DFT results

compound  case  theory  remark  ⁹⁵Mo Fermi-contact hyperfine constant [MHz]  anisotropic ⁹⁵Mo hyperfine constant b (A∥ = a + 2b) [MHz]
rutile (TiO2)  Mo substitutional on Ti (MoTi), charge -1, spin 3/2, about D2h symmetry, nucleus: Mo with 6 O at 2.05 to 2.06 Å, part of the defect and with the most spin  r2SCAN on HSE06 geometries  transition-metal guests' couplings missed their lab check; the orbital term is left out, and may be large  72.4  0.74
wurtzite AlN  Mo substitutional on Al (MoAl), charge +1, spin 1, about C3v symmetry, nucleus: Mo with 4 N at 1.96 to 2.06 Å, part of the defect and with the most spin  r2SCAN on HSE06 geometries  transition-metal guests' couplings missed their lab check; the orbital term is left out, and may be large  66.0  -8.14